We ran HSE06 on K2PdS2 in Cmc21 and found that its calculated band gap is 2.3 eV.